Compound  Method  Remark  Thermodynamic energy threshold E_thr at 0 K [eV]
Cl⁻ formation from gaseous Y(SiH3)Cl2 by electron-induced ion-pair dissociation, leaving Y(SiH3)Cl⁺  r2SCAN-D4//ωB97X-D3(BJ)  not checked against measurements  8.11